First-principles data

isolated slab of 6 cation layers cleaved from bulk brookite TiO2 parallel to (001), indexed on a 9.2 × 5.4 × 5.1 Å cell, with 2 HCl taken up on each face per 50 Å² cell; r²SCAN+rVV10 (remark: not checked against measurements); surface stress σs parallel to the 5.44 Å side of the cell (+ tensile, − compressive): 2.43 N/m; tension-positive surface stress at right angles to the cell's 5.44 Å side: 1.16 N/m; magnitude of the surface shear stress along the 5.44 Å cell edge: 0.86 N/m